Simulation summary

Within r2SCAN, an O vacancy near the interface of amorphous SiO2 on amorphous InGaZnO4 (4.3 Å into the amorphous SiO2 from interface 2, at a site bonded to 2 Si) (remark: one site in one model; shallow levels aren't counted; includes a wider rearrangement of the stack) is found to have a stable charge state q for any E_F in the a-InGaZnO4 gap of 2 e.